Simulation summary

compound	symmetry	system	functional	lattice thermal conductivity in its best direction at 300 K by the Boltzmann equation in r2SCAN [W/(m K)]	mean lattice thermal conductivity with one isotope of each element at 300 K by the Boltzmann equation in r2SCAN [W/(m K)]	share of the heat-carrying phonons' scattering that is by four-phonon collisions at 300 K by the Boltzmann equation in r2SCAN [%]	free path beyond which half of the heat is carried at 300 K by the Boltzmann equation in r2SCAN [nm]	lattice thermal conductivity along a at 300 K by the Boltzmann equation in r2SCAN [W/(m K)]	lattice thermal conductivity along b at 300 K by the Boltzmann equation in r2SCAN [W/(m K)]
ordered GaSb0.5P0.5	I-42d	temperature: 300	r2SCAN	28.79	28.96	12.8	309.5	28.79	28.79